* Au2AgNiIn2 (C2): DFT-r2SCAN distance from gold to the closest atom in its first coordination shell 2.599 Å, first-shell Au bond distance (max.) 3.084 Å
* AuGeAs₂ (C2/m): DFT-r2SCAN distance from gold to the closest atom in its first coordination shell 2.552 Å, first-shell Au bond distance (max.) 2.766 Å